Simulation summary

We ran r²SCAN on PdHfSi in Pnma and found that its enthalpy of formation is -0.99 eV per atom.
We ran r²SCAN on GaRh2Pt in Cmmm (remark: without LO-TO splitting) and found that its highest-frequency Γ mode without LO–TO splitting is 245 1/cm.
When Y2ScAlS6 in R3 is calculated with TM, the electron band mass is 1.27 mₑ.
When Al2NbHf3 in C2/m is calculated with PBEsol, the electronic density of states near the Fermi level (within about 0.4 eV) is 0.796 states/eV per atom.
When MoK2Br6 in R-3 is calculated with HSE12s, the max. atomic spin moment ms is 1.670 μB.
We ran HSE06 on NiCu2 in P-3m1 (+2.25% uniaxial strain along [11-20]) (remark: without LO-TO splitting) and found that its highest-frequency Γ mode without LO–TO splitting is 248 1/cm.
We ran r²SCAN on MgLiKS2 in I-4m2 and found that its hole effective mass (harmonic mean over directions) is 1.183 mₑ.
When copper dialuminide in Cmcm (on the lattice of RhAl2) is calculated with HSE12s, the electronic density of states near the Fermi level (within about 0.2 eV) is 0.309 states/eV per atom.
We ran r²SCAN on VW in Cmmm and found that its calculated density is 13.35 g cm⁻³, its ⟨dNN⟩ is 2.631 angstrom, its length of lattice vector a is 3.083 angstrom, its lattice parameter b is 4.443 angstrom, its lattice parameter c is 4.263 angstrom and its mean distance between the vanadium site and the 8 closest atoms is 2.667 angstrom.
We ran HSE06+BSE on SiCl3 in R-3 and found that its binding energy of the lowest zero-momentum exciton is 2.051 eV, its lowest dipole-allowed exciton energy is 4.517 eV and its refractive index at 589 nm including excitonic effects is 1.732.
We ran r²SCAN+SOC on tricopper silicide in I4/mmm and found that its cell volume per atom is 11.6 A^3/atom.
When RbIrS2 in R-3m is calculated with WC, the hole effective mass (harmonic mean over directions) is 0.809 mₑ.
When K2NaCaF6 in Fm-3m (at 6 GPa) is calculated with vdW-DF2, the lowest ω_opt(Γ) (< 0 if imaginary) is -108.7 1/cm.
We ran PBEsol on ordered AgBTe0.5SSe0.5 in C2 and found that its cell volume per atom is 17.9 A^3/atom.
We ran optB88-vdW+U on CrSnO4 in Cmmm and found that its theoretical Eg is 0.30 eV.
When Y2ZrP3 in I4/mmm is calculated with HSE06 (remark: without LO-TO splitting), the highest-frequency Γ mode without LO–TO splitting is 340 1/cm.
When Ag2CuAu3 in C2/m is calculated with r²SCAN (remark: without LO-TO splitting), the highest-frequency Γ mode without LO–TO splitting is 168 1/cm.
We ran r²SCAN+D3(BJ) on Na3HF2 in Immm (-0.8% uniaxial strain along [001]) and found that its theoretical Eg (direct) is 6.091 eV.
We ran HSE06 on Ir4YLa in F-43m (remark: doubtful: it includes the strain energy of another functional's geometry) and found that its enthalpy of formation is -0.81 eV per atom.
We ran r²SCAN on InAgPdCo in Pmmm (+1.5% shear strain between [001] and [010]) and found that its lowest ω_opt(Γ) (< 0 if imaginary) is 93.02 1/cm.
When Mg3Au2Ag in P4/mmm is calculated with LDA (VWN), the electronic density of states near the Fermi level (within about 0.2 eV) is 0.293 states/eV per atom.
When ordered Sb0.5P0.5As2Ga2 in R3m (at 2 GPa) is calculated with r²SCAN, the length of lattice vector a is 3.928 angstrom, the lattice parameter c is 52.68 angstrom, the calculated density is 5.177 g cm⁻³, the ⟨dNN⟩ is 2.437 angstrom and the mean distance between the antimony site and the 4 closest atoms is 2.813 angstrom.
When SrLi2Ag2P2 in R-3m is calculated with PBEsol+D3(BJ) (remark: doubtful: the gap is so narrow that the bands may be inverted), the hole effective mass (harmonic mean over directions) is 0.198 mₑ.
When CdRuCaH6 in Cm is calculated with HSE06, the theoretical Eg (direct) is 3.918 eV.